Computed values

1. Cu4 Li2 Na2 S5 (No. 119): r²SCAN, for the best-conducting or the mean polarisation ħω_p of the lowest plasmon (most conductive polarisation or polarisation average) 1.67 eV